First-principles data

| Formula | Symmetry | Case | Functional | Remark | Result | measured |
|---|---|---|---|---|---|---|
| SnGe2 | Imm2 | - | PBE | - | lattice constant a 4.283 Å; unit-cell parameter b 12.85 Å; lattice parameter c 6.065 Å; calculated density 5.253 g/cm3; average nearest-neighbor distance ⟨dNN⟩ 2.565 Å; minimum pair distance r_min (H atoms omitted) 2.502 Å | - |
| keatite (SiO2) | P43212 | (001) surface, 4.6 Å film | MACE-MPA-0+D3(BJ) (machine-learned potential) | - | surface energy σ 1.42 J/m² | SiO2 (phase not stated): mean surface energy = 0.307 J/m² (silica) |
| In3Sr | No. 194 | - | PBE+D3(BJ) | doubtful: it includes the strain energy of another functional's geometry | E_form -0.36 eV/atom | - |
| In4Ga3AlN8 | Cm | neutral In vacancy (site 1 of 4), 32-atom cell | PBEsol | - | average outward displacement of the defect's nearest neighbors 0.091 Å; greatest distance moved by any host atom 0.175 Å | - |
| Ni2Cu3 | No. 12 | - | PBEsol | - | mean atomic volume 11.0 Å³ per atom | - |
| LiH | No. 166 | neutral Li self-interstitial (Li_i), in-plane strain: -2.4% biaxial, plane: (111), cell size: 54 atoms, μ_H at the H-rich limit | LDA | doubtful: it includes the strain energy of another functional's geometry | defect formation enthalpy ΔHf 3.73 eV | - |
| In2Al3As4Sb | R3m | (11-20) surface, 6.3 Å film | PET-MAD-S 1.6 (machine-learned potential) | - | surface energy σ 0.68 J/m² | - |
| ordered ZrSnSe0.5S3.5 | - | sheet | PBEsol | - | enthalpy of mixing from the two-dimensional end members ZrSnS4 and ZrSnSe4 of the same structure type -4.585 meV/atom | - |
| IrCo2Ni | No. 47 | - | revPBE | not the ground state | computed band gap 0.00 eV | - |
| Ag2Ni3Sn2 | No. 12 | (001)-oriented surface, d_slab = 10.0 Å | PBEsol | - | surface energy σ 1.23 J/m² | - |
| MoN | No. 194 | neutral vacant Mo site (Va_Mo) (site 2 of 2), in-plane strain: -1% biaxial, plane: (0001), cell size: 32 atoms, μ_Mo at the Mo-rich limit | PBE | - | defect formation enthalpy ΔHf -0.16 eV | - |
| β-NiAl | - | - | optB86b-vdW | - | density of states N(E) averaged over approximately EF ± 0.2 eV 0.419 states/eV per atom | - |